First-principles data

LDA predicts that Ge3Mg4Sr [P4/mmm] has an energy of formation of -0.4 eV/atom.
HSE gives AlH5K2 [P4/mmm] a theoretical band gap of 3.3 eV.
r²SCAN predicts that ordered In0.2Ga0.8N [R3m] (remark: without LO-TO splitting) has a top optical phonon of 736 cm-1.
PET-MAD-S 1.6 (machine-learned potential) predicts that ordered Fr3SeI0.5Br0.5 [P-6m2] (-1% equibiaxial strain in (0001)) has a volume of 59 Å³/atom.
GGA-PBEsol gives AuCa2Co3 [R-3m] (-1% equibiaxial strain in (10-10)) (remark: without LO-TO splitting) a top optical phonon of 247 cm-1.
PET-OMAD-S (machine-learned potential) predicts that As2BaCu2 [P4/nmm] (shear strain of +1.2% between the [001] and [100] directions) has a lowest optical phonon at the zone centre (negative if imaginary) of 32.51 cm⁻¹.
PET-OMat-S (machine-learned potential) gives Al4As3InN2 [R3m] a lowest optical phonon at the zone centre (negative if imaginary) of 44.28 cm⁻¹.
DD-r2SCANH gives Hg2SSe4TeZn4 [C2] a theoretical band gap of 1.4 eV.
HSE gives N6Ta4VZr [P-6] (same cell size and shape as Ta4NbVN6) a density of states within about 0.4 eV of the Fermi level of 0.129 states/eV per atom.
rSCAN predicts that Cs2H2SSe [Pm] has a mean electron mass of 0.40 m_e.
r²SCAN gives CaIrN [P42/mmc] a volume of 16 Å³/atom.
r²SCAN predicts that Ta2Mo4C3N3 [P3m1] has a phonon-limited resistivity at 300 K of 29 μΩ cm.